Relaxed structures from a DFT study of interstitial Zn at the As core of the Frank partial of vacancy type in GaAs (F-43m)

They can include metastable forms and reference structures, such as a clean host or a free molecule. Learned potentials proposed many of the starting structures, and made any amorphous part.

The defect in the dipole's cell (As308Ga308Zn, charge -2), relaxed in r2SCAN:
617
Lattice="21.3215 -21.2769 -1.8854 20.0624 21.2769 1.9412 0 0 16.0337" pbc="T T T"
Ga 10.322 -3.645 -0.152
Ga 23.973 -14.356 0.047
As 24.001 -11.89 0.045
As 17.015 -11.655 0.037
Ga 26.33 -11.063 0.033
Ga 19.362 -10.965 0.046
Ga 12.433 -10.399 0.03
As 26.31 -8.598 0.042
As 19.394 -8.515 0.035
As 12.445 -7.948 0.007
Ga 21.716 -7.771 0.043
Ga 28.545 -7.601 0.03
Ga 14.823 -7.433 0.035
Ga 7.883 -6.63 0
As 21.719 -5.324 0.036
As 28.511 -5.194 0.034
As 14.868 -5.015 0.045
Ga 24.018 -4.557 0.039
Ga 17.199 -4.361 0.039
As 7.939 -4.165 -0.019
Ga 30.557 -3.875 0.049
Ga 3.369 -2.986 -0.007
Ga 37.643 -2.86 0.05
As 24.107 -2.12 0.027
As 17.223 -1.942 0.018
Ga 29.542 -1.695 0.026
Ga 19.542 -1.2 0.033
Ga 26.366 -1.226 0.017
As 3.53 -0.507 -0.017
As 37.712 -0.364 0.031
As 19.112 -18.354 0.071
Ga 21.503 -17.594 0.071
As 21.606 -15.131 0.054
Ga 16.956 -14.116 0.052
As 33.072 -7.443 0.074
Ga 35.276 -6.263 0.073
As 35.283 -3.736 0.058
Ga 12.774 -0.891 0.267
As 12.802 1.478 0.797
As 11.566 4.803 1.607
As 25.576 14.048 1.948
As 21.052 17.55 1.938
As 13.557 -11.35 2.025
Ga 15.918 -10.754 2.047
As 22.86 -8.602 2.047
As 15.948 -8.315 2.039
Ga 25.17 -7.781 2.048
As 8.974 -7.577 2.013
Ga 18.288 -7.649 2.043
Ga 11.333 -6.988 2.003
As 25.162 -5.327 2.043
As 18.319 -5.212 2.04
As 11.344 -4.519 1.971
Ga 20.627 -4.476 2.046
Ga 27.415 -4.382 2.04
As 4.513 -3.854 2
Ga 6.907 -3.189 2.004
As 20.696 -2.037 2.027
As 27.73 -1.95 2.033
Ga 23.001 -1.264 2.034
As 7.138 -0.675 2.023
As 34.063 -0.306 2.029
Ga 4.805 0.294 1.981
Ga 38.963 0.443 2.026
Ga 31.871 0.993 2.017
As 22.999 1.165 2.049
Ga 25.3 1.948 2.033
Ga 18.532 2.088 2.049
As 4.967 2.799 1.966
As 32.154 3.474 2.005
Ga 7.378 3.581 1.998
Ga 34.542 4.024 2.004
As 25.292 4.355 2.015
As 18.51 4.519 2.005
Ga 27.638 4.925 2.008
Ga 13.983 5.27 1.965
Ga 20.803 5.296 2.007
As 7.366 6.168 1.988
As 34.658 6.507 1.986
As 27.723 7.356 1.99
As 14.086 7.672 2.032
As 20.842 7.735 1.992
Ga 30.103 7.863 1.986
Ga 23.157 8.476 1.989
Ga 16.331 8.586 2.014
As 9.524 10.064 1.962
As 30.127 10.317 1.967
As 23.192 10.918 1.973
As 16.312 11.027 1.982
Ga 11.69 11.343 1.986
Ga 25.534 11.604 1.968
Ga 18.616 11.859 1.977
As 18.643 14.314 1.957
Ga 20.985 15.092 1.952
As 22.684 -18.419 2.08
Ga 17.943 -17.501 2.073
As 25.121 -15.156 2.073
As 18.076 -15.024 2.057
Ga 20.441 -14.291 2.059
Ga 27.462 -14.297 2.084
As 20.501 -11.829 2.05
As 27.485 -11.787 2.071
Ga 22.841 -11.062 2.052
Ga 29.673 -10.564 2.083
As 29.754 -8.109 2.069
Ga 31.894 -6.762 2.075
As 31.885 -4.254 2.06
Ga 13.75 -4.186 2.055
Ga 34.055 -2.932 2.053
Ga 16.155 -1.103 2.051
As 16.274 1.299 2.074
Ga 9.439 7.609 2.112
As 13.825 -1.795 2.194
As 12.61 1.726 3.289
As 17.505 17.587 3.942
Ga 19.878 18.385 3.937
As 19.982 20.863 3.91
Ga 12.448 -10.418 4.018
As 19.404 -8.522 4.05
As 12.47 -7.974 3.983
Ga 14.842 -7.435 4.049
Ga 7.878 -6.652 4.022
Ga 17.215 -4.351 4.042
As 7.926 -4.182 4.016
Ga 3.361 -2.969 3.994
As 24.113 -2.126 4.046
As 17.309 -1.93 4.032
Ga 29.54 -1.694 4.014
Ga 19.602 -1.184 4.035
Ga 26.372 -1.234 4.046
Ga 12.694 -0.618 4.01
As 3.49 -0.483 3.96
As 37.707 -0.362 4.028
Ga 1.159 0.384 3.966
As 30.531 0.503 4.029
Ga 35.36 0.51 4.019
Ga 21.853 2.009 4.046
Ga 14.965 2.089 3.951
As 8.6 2.837 3.993
As 35.62 3.039 4.012
Ga 3.76 3.642 3.967
As 28.728 4.113 4.032
As 21.895 4.444 4.021
Ga 10.748 4.459 3.983
As 15.103 4.499 3.98
Ga 31.119 4.475 4.023
Ga 24.203 5.187 4.032
Ga 17.37 5.338 3.997
As 31.212 6.93 3.996
Ga 33.58 7.471 3.991
As 24.267 7.616 3.995
As 17.449 7.771 4.01
Ga 12.812 8.229 4.022
Ga 26.608 8.271 3.974
Ga 19.74 8.576 4.005
As 12.873 10.687 3.994
As 26.646 10.703 3.967
As 19.755 11.025 3.982
Ga 29.022 11.245 3.971
Ga 15.112 11.754 3.985
Ga 22.08 11.788 3.977
As 15.146 14.239 3.964
As 22.127 14.242 3.959
Ga 24.484 14.955 3.956
Ga 17.465 15.116 3.959
As 19.107 -18.355 4.082
Ga 21.496 -17.594 4.085
As 21.585 -15.13 4.075
Ga 23.94 -14.352 4.08
Ga 16.962 -14.126 4.066
As 23.976 -11.887 4.071
As 17.024 -11.665 4.055
Ga 19.372 -10.972 4.06
Ga 26.29 -11.045 4.08
As 26.294 -8.584 4.068
Ga 21.727 -7.777 4.057
Ga 28.518 -7.567 4.079
As 33.071 -7.439 4.084
Ga 35.276 -6.262 4.077
As 21.733 -5.329 4.052
As 28.495 -5.17 4.063
As 14.883 -5.014 4.051
Ga 24.031 -4.564 4.056
Ga 30.553 -3.873 4.067
As 35.279 -3.735 4.056
Ga 10.298 -3.647 4.05
Ga 37.637 -2.859 4.055
Ga 8.33 0.213 4.069
As 26.389 1.147 4.053
As 19.558 1.25 4.083
As 10.653 6.978 4.082
As 10.37 -1.219 4.699
Ga 28.607 1.825 4.795
As 13.896 -1.62 5.88
As 11.957 3.575 5.927
As 21.047 17.548 5.942
As 13.557 -11.35 6.031
As 8.984 -7.591 6.025
Ga 11.374 -7.112 6.002
As 18.317 -5.213 6.047
As 11.42 -4.687 5.957
Ga 13.759 -4.056 6.005
As 4.487 -3.851 6.001
Ga 6.866 -3.158 6.005
Ga 16.221 -1.032 6.016
As 6.949 -0.604 5.967
As 34.128 -0.336 6.039
Ga 4.675 0.34 5.978
Ga 38.948 0.442 6.034
Ga 31.934 0.872 6.028
Ga 25.203 1.91 6.044
As 4.942 2.828 5.979
As 32.154 3.409 6.015
Ga 7.357 3.656 5.982
Ga 34.531 4.012 6.014
As 25.323 4.338 6.021
As 18.463 4.521 6.024
Ga 13.867 5.081 6.002
Ga 27.657 5.056 6.013
Ga 20.769 5.279 6.022
As 7.329 6.219 5.984
As 34.662 6.495 5.997
As 14.008 7.521 6
As 27.707 7.45 5.998
Ga 9.445 7.608 6.028
As 20.853 7.721 6.004
Ga 30.106 7.874 5.995
Ga 16.253 8.511 6.001
Ga 23.164 8.471 6
As 9.516 10.074 5.988
As 30.138 10.322 5.979
As 23.192 10.912 5.982
As 16.287 10.973 5.984
Ga 11.677 11.35 5.988
Ga 25.538 11.577 5.98
Ga 18.593 11.834 5.981
As 25.575 14.028 5.964
As 18.631 14.297 5.964
Ga 20.975 15.086 5.959
As 22.679 -18.419 6.094
Ga 17.943 -17.502 6.088
As 25.117 -15.154 6.094
As 18.076 -15.025 6.079
Ga 20.442 -14.292 6.087
Ga 27.457 -14.296 6.103
As 20.501 -11.829 6.075
As 27.485 -11.787 6.095
Ga 22.841 -11.062 6.086
Ga 15.917 -10.754 6.058
Ga 29.677 -10.571 6.117
As 22.86 -8.602 6.072
As 15.951 -8.314 6.052
As 29.755 -8.114 6.092
Ga 25.17 -7.782 6.084
Ga 18.29 -7.648 6.051
Ga 31.893 -6.76 6.088
As 25.164 -5.327 6.07
Ga 20.624 -4.475 6.053
Ga 27.415 -4.381 6.08
As 31.886 -4.249 6.074
Ga 34.071 -2.947 6.063
As 20.695 -2.038 6.05
As 27.744 -1.95 6.061
Ga 22.994 -1.269 6.052
As 22.923 1.16 6.058
As 16.004 1.366 6.084
Ga 18.341 2.093 6.054
As 10.365 -1.265 7.228
Ga 28.61 1.827 7.266
Ga 12.743 -0.714 7.764
Ga 10.3 -3.688 7.883
Ga 8.32 0.175 7.886
As 10.692 6.872 7.923
As 17.5 17.587 7.946
Ga 19.872 18.388 7.941
As 19.97 20.867 7.916
Ga 12.449 -10.436 8.038
As 12.476 -7.999 8.014
Ga 14.827 -7.38 8.03
Ga 7.872 -6.648 8.024
As 14.86 -4.942 8.025
Ga 17.201 -4.334 8.035
As 7.918 -4.181 7.996
Ga 3.347 -2.972 8.002
As 17.274 -1.912 8.032
Ga 19.571 -1.177 8.049
Ga 26.365 -1.226 8.05
As 3.452 -0.484 7.975
Ga 1.136 0.385 7.986
As 30.533 0.502 8.029
As 26.396 1.154 8.031
As 8.581 2.804 7.974
As 35.621 3.037 8.023
Ga 3.756 3.646 7.986
As 28.73 4.122 7.999
Ga 10.758 4.287 7.973
As 21.883 4.441 8.028
As 15.057 4.451 8.047
Ga 31.122 4.476 8.003
Ga 24.195 5.182 8.006
Ga 17.331 5.306 8.043
As 31.215 6.93 7.999
Ga 33.582 7.472 7.994
As 24.261 7.61 8.01
As 17.43 7.746 7.999
Ga 12.812 8.195 7.985
Ga 26.604 8.263 8.021
Ga 19.723 8.561 7.997
As 12.878 10.662 7.975
As 26.642 10.693 7.994
As 19.746 11.012 7.984
Ga 29.018 11.235 7.984
Ga 15.11 11.746 7.98
Ga 22.072 11.78 7.982
As 15.143 14.235 7.967
As 22.118 14.236 7.965
Ga 24.473 14.953 7.96
Ga 17.462 15.114 7.964
As 19.111 -18.355 8.095
Ga 21.502 -17.594 8.101
As 21.606 -15.131 8.098
Ga 23.973 -14.356 8.118
Ga 16.957 -14.118 8.079
As 23.999 -11.89 8.099
As 17.017 -11.656 8.069
Ga 26.328 -11.065 8.127
Ga 19.363 -10.964 8.073
As 26.309 -8.599 8.095
As 19.395 -8.514 8.064
Ga 21.716 -7.77 8.072
Ga 28.541 -7.597 8.118
As 33.075 -7.457 8.084
Ga 35.276 -6.269 8.086
As 21.72 -5.323 8.065
As 28.509 -5.192 8.09
Ga 24.018 -4.555 8.069
Ga 30.555 -3.874 8.086
As 35.282 -3.74 8.072
Ga 37.639 -2.861 8.066
As 24.107 -2.119 8.063
Ga 29.541 -1.694 8.053
As 37.71 -0.363 8.051
Ga 35.363 0.508 8.052
As 19.501 1.256 8.057
Ga 21.81 2.008 8.056
Ga 14.844 2.043 8.212
As 12.463 1.573 8.526
As 13.744 -1.676 9.845
As 11.361 -4.589 9.922
As 7.03 -0.668 9.89
Ga 4.744 0.3 9.943
Ga 9.479 7.539 9.887
As 21.038 17.549 9.947
As 15.928 -8.275 10.05
As 8.977 -7.572 10.031
Ga 11.349 -7.013 9.97
Ga 13.704 -4.082 10.021
As 4.491 -3.86 9.996
Ga 6.881 -3.192 10.012
Ga 16.079 -1.085 9.994
As 34.067 -0.31 10.048
Ga 31.876 0.991 10.037
As 22.977 1.169 10.043
Ga 25.284 1.949 10.04
As 4.96 2.8 9.985
As 32.156 3.473 10.024
Ga 7.379 3.587 9.976
Ga 34.544 4.023 10.024
As 25.288 4.355 10.025
As 18.475 4.507 10.046
Ga 27.636 4.922 10.022
Ga 20.776 5.284 10.034
As 7.365 6.162 9.97
As 34.659 6.505 10.009
As 27.723 7.353 10.009
As 14.075 7.628 9.985
As 20.827 7.724 10.014
Ga 30.104 7.859 10.005
Ga 23.144 8.466 10.009
Ga 16.315 8.562 9.995
As 9.545 10.012 9.991
As 30.133 10.311 9.99
As 23.183 10.908 9.99
As 16.305 11.008 9.986
Ga 11.695 11.323 9.975
Ga 25.525 11.592 9.986
Ga 18.608 11.848 9.985
As 25.566 14.035 9.965
As 18.637 14.306 9.969
Ga 20.977 15.089 9.967
As 22.7 -18.425 10.102
Ga 17.942 -17.504 10.096
As 25.193 -15.173 10.119
As 18.073 -15.026 10.085
Ga 20.437 -14.293 10.092
Ga 27.579 -14.344 10.13
As 20.495 -11.829 10.08
As 27.561 -11.83 10.127
As 13.554 -11.348 10.053
Ga 22.833 -11.06 10.089
Ga 15.905 -10.724 10.061
As 22.855 -8.6 10.078
As 29.796 -8.204 10.108
Ga 25.164 -7.777 10.088
Ga 18.273 -7.63 10.059
Ga 31.897 -6.791 10.096
As 25.158 -5.323 10.074
As 18.293 -5.193 10.054
Ga 20.605 -4.465 10.062
Ga 27.408 -4.37 10.08
As 31.896 -4.274 10.079
Ga 34.059 -2.94 10.07
As 20.673 -2.027 10.061
As 27.727 -1.942 10.067
Ga 22.98 -1.26 10.062
Ga 38.959 0.441 10.052
As 16.117 1.313 10.148
Ga 18.41 2.077 10.089
Ga 13.969 5.219 10.07
Ga 29.82 -10.697 10.221
As 11.577 4.66 10.396
Ga 12.311 0.195 10.575
As 10.339 -1.156 11.366
As 10.861 6.779 11.731
Zn 10.328 -3.611 11.88
Ga 8.265 0.052 11.91
As 19.975 20.864 11.94
Ga 12.442 -10.391 12.041
As 12.447 -7.948 12.002
Ga 14.807 -7.369 12.048
Ga 7.878 -6.584 12.025
As 7.964 -4.131 12.006
Ga 3.361 -2.988 12.002
As 17.197 -1.918 12.025
Ga 29.544 -1.698 12.029
As 3.509 -0.507 11.968
Ga 1.18 0.376 11.991
As 30.534 0.5 12.045
Ga 35.363 0.508 12.042
Ga 21.849 2.003 12.043
As 8.511 2.555 11.975
As 35.619 3.039 12.033
Ga 3.783 3.622 11.997
As 28.73 4.114 12.046
As 21.902 4.438 12.031
Ga 31.12 4.477 12.039
Ga 24.208 5.185 12.044
As 31.213 6.932 12.016
Ga 33.58 7.474 12.013
As 24.263 7.614 12.012
As 17.407 7.753 12.025
Ga 12.865 8.269 11.967
Ga 26.605 8.271 11.99
Ga 19.709 8.561 12.021
As 12.883 10.715 11.994
As 26.643 10.7 11.983
As 19.739 11.012 11.997
Ga 29.017 11.255 11.987
Ga 15.121 11.758 11.986
Ga 22.067 11.778 11.992
As 15.153 14.241 11.974
As 22.116 14.233 11.972
Ga 24.471 14.95 11.971
Ga 17.469 15.117 11.972
As 17.505 17.588 11.956
Ga 19.876 18.386 11.953
As 19.115 -18.357 12.1
Ga 21.507 -17.601 12.102
As 21.607 -15.137 12.092
Ga 23.973 -14.363 12.098
Ga 16.951 -14.116 12.08
As 23.993 -11.895 12.088
As 17.009 -11.652 12.066
Ga 26.318 -11.071 12.094
Ga 19.356 -10.961 12.076
As 26.31 -8.602 12.083
As 19.387 -8.512 12.065
Ga 21.709 -7.768 12.074
Ga 28.543 -7.593 12.085
As 33.095 -7.449 12.094
Ga 35.286 -6.262 12.09
As 21.713 -5.322 12.066
As 28.509 -5.19 12.075
As 14.82 -4.936 12.056
Ga 24.011 -4.554 12.072
Ga 17.166 -4.34 12.055
Ga 30.56 -3.877 12.08
As 35.288 -3.736 12.072
Ga 37.644 -2.858 12.073
As 24.099 -2.118 12.066
Ga 19.519 -1.191 12.055
Ga 26.358 -1.227 12.066
As 37.712 -0.362 12.054
As 19.553 1.242 12.071
As 26.389 1.152 12.056
Ga 10.976 3.026 12.1
As 15.066 4.471 12.088
Ga 17.357 5.312 12.058
Ga 14.978 2.065 12.195
As 12.648 1.36 12.646
Ga 28.608 1.824 12.804
Ga 11.58 -0.783 13.408
As 11.374 -4.604 13.911
Ga 29.812 -10.684 13.979
As 15.926 -8.294 14.049
As 8.977 -7.566 14.028
Ga 11.354 -7.02 14.012
As 4.482 -3.868 14.018
Ga 6.869 -3.216 13.987
Ga 16.095 -1.084 14.04
As 7.044 -0.715 13.962
Ga 4.752 0.247 13.982
Ga 31.934 0.872 14.044
Ga 25.213 1.911 14.048
As 4.958 2.731 13.997
Ga 7.375 3.444 14.008
As 32.152 3.411 14.032
Ga 34.528 4.016 14.034
As 25.33 4.339 14.034
As 18.515 4.509 14.044
Ga 27.663 5.059 14.028
Ga 13.818 5.18 14.048
Ga 20.808 5.284 14.037
As 7.455 5.952 14.008
As 34.654 6.501 14.021
As 27.708 7.454 14.014
As 13.97 7.604 14.028
As 20.846 7.726 14.02
Ga 30.105 7.885 14.011
Ga 16.245 8.535 14.021
Ga 23.16 8.477 14.015
As 9.786 9.732 13.992
As 30.135 10.334 13.995
As 23.191 10.916 13.998
As 16.282 10.992 14.002
Ga 11.642 11.339 13.994
Ga 25.537 11.589 13.992
Ga 18.592 11.838 13.997
As 25.581 14.037 13.972
As 18.631 14.299 13.98
Ga 20.973 15.082 13.975
As 21.045 17.542 13.956
As 22.699 -18.426 14.107
Ga 17.942 -17.501 14.099
As 25.189 -15.175 14.085
As 18.073 -15.023 14.084
Ga 20.438 -14.291 14.088
Ga 27.57 -14.34 14.092
As 20.495 -11.827 14.078
As 27.557 -11.826 14.069
As 13.543 -11.328 14.057
Ga 22.834 -11.059 14.083
Ga 15.903 -10.736 14.065
As 22.856 -8.599 14.075
As 29.793 -8.193 14.068
Ga 25.167 -7.777 14.076
Ga 18.269 -7.641 14.066
Ga 31.896 -6.783 14.087
As 25.161 -5.323 14.071
As 18.289 -5.207 14.056
Ga 20.6 -4.476 14.066
Ga 27.413 -4.375 14.071
As 31.895 -4.266 14.083
Ga 13.719 -4.12 14.113
Ga 34.074 -2.954 14.078
As 20.654 -2.041 14.057
As 27.745 -1.946 14.062
Ga 22.964 -1.268 14.062
As 34.126 -0.339 14.056
Ga 38.967 0.44 14.058
As 22.936 1.16 14.053
Ga 18.468 2.078 14.094
As 11.468 4.286 14.081
Ga 9.954 6.213 14.062
As 13.748 -1.709 14.194
As 16.166 1.315 14.16
Ga 28.607 1.828 15.277
As 10.451 -1.192 15.608
As 19.998 20.865 15.945
Ga 8.295 0.047 15.979
Ga 1.191 0.374 16.009
As 30.53 0.503 16.042
As 26.394 1.154 16.045
As 8.547 2.546 16.046
As 35.62 3.038 16.038
Ga 3.779 3.619 15.988
As 28.729 4.122 16.016
As 21.913 4.439 16.044
As 15.113 4.523 16.007
Ga 31.12 4.479 16.019
Ga 24.216 5.188 16.023
Ga 17.394 5.344 16.029
As 31.211 6.935 16.014
Ga 33.574 7.488 16.016
As 24.267 7.617 16.022
As 17.424 7.778 16.023
Ga 26.608 8.273 16.035
Ga 19.724 8.576 16.016
As 12.887 10.747 16.005
As 26.643 10.703 16.007
As 19.746 11.023 16.003
Ga 29.016 11.261 15.995
Ga 15.128 11.776 16.011
Ga 22.072 11.783 15.999
As 22.117 14.234 15.982
As 15.154 14.256 15.989
Ga 24.471 14.947 15.969
Ga 17.473 15.125 15.984
As 17.511 17.595 15.966
Ga 19.887 18.387 15.962
Ga 35.362 0.509 16.065
As 19.602 1.233 16.078
Ga 21.886 2.003 16.074
Ga 11.026 3.017 16.071
Ga 12.887 8.315 16.078
Ga 15.078 2.133 16.186
As 10.855 6.888 16.332
